Calculated properties

CsCd$_{5}$Tl$_{4}$ intermetallic [P-3m1] was studied in r²SCAN, where its mass per unit volume equals 7.95 g/cm^3, its energy relative to competing phases equals 56 meV/atom, its cohesive energy per atom equals 1.47 eV per atom and its DOS at E$_{F}$ equals 0.52 per eV per atom.
the lithium bismuth selenide LiBiSe$_{2}$ [Fd-3m] was studied in r²SCAN, where its mass per unit volume equals 6.37 g/cm^3, its energy relative to competing phases equals -14 meV/atom and its cohesive energy per atom equals 3.05 eV per atom.
Within rev-vdW-DF2, ordered GeBr$_{0.5}$Cl$_{3.5}$ [R3m] is found to have a mass per unit volume of 2.57 g/cm^3 and an energy relative to competing phases of 19 meV/atom.
Within r²SCAN, MgIr2Al [P4/mmm] is found to have a mass per unit volume of 12.91 g/cm^3, a cohesive energy per atom of 5.66 eV per atom and a DOS at E$_{F}$ of 0.23 per eV per atom.
LuHCl [P4/nmm] was studied in r2SCAN+rVV10, where its mass per unit volume equals 7.45 g/cm^3, its energy relative to competing phases equals 279 meV/atom, its cohesive energy per atom equals 4.08 eV per atom and its DOS at E$_{F}$ equals 0.49 per eV per atom.
Nb6CdSb [Pm-3] was studied in r²SCAN, where its mass per unit volume equals 8.90 g/cm^3, its energy relative to competing phases equals 101 meV/atom, its cohesive energy per atom equals 5.36 eV per atom and its DOS at E$_{F}$ equals 1.29 per eV per atom.
Within GGA-PBE, the barium palladium germanide BaPd$_{2}$Ge$_{2}$ [I4/mmm] is found to have a mass per unit volume of 7.32 g/cm^3, an energy relative to competing phases of 10 meV/atom, a cohesive energy per atom of 4.02 eV per atom and a DOS at E$_{F}$ of 0.64 per eV per atom.
When Mo3Ge (Pm-3n) is measured, the density is 9.7 g/cm³ (cubic). A15 Mo$_{3}$Ge was studied in r²SCAN, where its mass per unit volume equals 9.96 g/cm^3, its energy relative to competing phases equals -85 meV/atom, its cohesive energy per atom equals 5.35 eV per atom and its DOS at E$_{F}$ equals 0.46 per eV per atom.